compound & symmetry & functional & ΔE_mix vs. Cm RuCo4Ag3 and Cm RuNi4Ag3 [meV atom⁻¹] \\
\hline
RuCoNi3Ag3 & #1 & PET-OMat-S (machine-learned potential) & -0.270 \\